First-principles data

r²SCAN predicts that Ba2InSe4 in P2_1/m has a V/N of 32 A^3/atom.
r2SCAN+D3(BJ)-ATM predicts that a neutral Sn vacancy (8-fold site) in CsRb3Cd2Sn2 in Pm (32-atom cell) (remark: doubtful: the moment doesn't fit the electron count, so bands are partly filled on this k-mesh) has a calculated widest gap in the density of states around EF of 0.269 eV and a calculated energy of the lowest unoccupied state relative to the highest occupied state of 0.000 eV.
r²SCAN gives Sb on the S site (site 1 of 4) in Mg2Pb5S7 in C2/m (1 in 21) (remark: doubtful: the moment doesn't fit the electron count, so bands are partly filled on this k-mesh) a calculated widest gap in the density of states around EF of 0.404 eV and a calculated energy of the lowest unoccupied state relative to the highest occupied state of 0.000 eV.
r2SCAN+D3(BJ) gives a neutral Se-on-S antisite (site 2 of 5) in TaW3S5Se3 in P1 (24-atom cell, from the pure elements) a ΔEf of 0.6 eV.
GGA-PBEsol predicts that Ti4MoIr5(110) in P4/mmm (4.0 Å film) has a calculated band-gap energy of 0.0 eV.
r2SCAN+D3(BJ) predicts that Nb2TeSe5 in Pm has a volumetric mass density of 6.622 g/cm^3, an average nearest-neighbor distance ⟨dNN⟩ of 2.625 Å, an a-axis length of 5.396 Å, a unit cell dimension b of 3.513 Å, a c lattice constant of 9.477 Å and an angle between the a and c axes of the conventional cell of 98.67 °.
GGA-PBEsol predicts that Ag2SiTe3(010) in Cmc2_1 (7.6 Å film) has a calculated minimum direct band gap of 0.916 eV.
GGA-PBEsol gives Ta2W(10-11) in P-3m1 (9.2 Å film) an E_vac − EF of 3.5 eV.
PET-MAD-S 1.6 (machine-learned potential) gives Bi substituting for Sb (6-fold site) in YPd6Sb4 in P-6m2 (1 in 12) an energy of substitution of 0.7 eV.
GGA-PBEsol predicts that TiAg4(100) in I4/m (9.6 Å film) has a surface energy γ of 1.8 J/m².
GGA-PBEsol predicts that Ti on the Mo site in Nb3Mo2 in I4/mmm (1 in 10) has an electronic density of states near the Fermi level (within about 0.4 eV) of 0.918 states/eV per atom.
LDA gives Cd2SnGeAs4(100) in I-42m (11.8 Å film) a calculated minimum direct band gap of 0.379 eV.
r²SCAN gives Sn on the Bi site in Au4In7Bi in P-43m (1 in 4) an a-axis length of 6.630 Å, an average bond length at the dopant site (10 nearest neighbors) of 3.123 Å and a relative change in volume per atom of -0.749 %.
rev-vdW-DF2 gives Ta2MoPt5 in Cmmm an electronic density of states near the Fermi level (within about 0.4 eV) of 0.586 states/eV per atom.
RS-DDH gives a neutral Ga vacancy in Li2TlGaSe4 in I-4 (64-atom cell) a calculated widest gap in the density of states around EF of 1.109 eV, a calculated energy of the lowest unoccupied state relative to the highest occupied state of 1.109 eV, a total magnetization of the cell of 1 Bohr magnetons and a max. atomic spin moment ms of 0.172 Bohr magnetons.
HISS predicts that PtCu2Al in I-4m2 has a calculated band-gap energy of 0.0 eV.
r²SCAN gives Ni2CuAl5 in R3m an a-axis length of 2.773 Å and a c lattice constant of 48.99 Å.
HSE12s predicts that Rb2CrCl4(100) in I4/mmm (12.4 Å film) (remark: doubtful) has a calculated band-gap energy of 1.3 eV.
r2SCAN+D3(BJ) gives Y6Rh5Pd(010) in Cmmm (21.5 Å film) a surface energy γ of 1.6 J/m².
vdW-DF2 gives a (0001) slab of Mn2Ga2Sn (about 15 Å thick (on the ordered crystal's own axes), with Cd for the outermost Ga) an E_vac − EF of 4.3 eV.
LDA predicts that Au on the Ga site in HfCuGaAl in Pmmm (1 in 8) (remark: doubtful: it includes the strain energy of another functional's geometry) has an energy of substitution of 0.4 eV.
optB88-vdW gives TaCu2Al(110) in P4/mmm (10.1 Å film) (remark: doubtful: it includes the strain energy of another functional's geometry) a surface energy γ of 2.0 J/m².
HSE06 gives CaCu3Si2Ge2O12 in C2/m a transverse wave speed cT in a polycrystalline solid of 5.263 km/s and a Debye temperature (elastic) of 840.2 K.
HISS gives Li4BaAs2(11-20) in R-3m (11.1 Å film) a conduction band minimum below the vacuum level of 2.4 eV.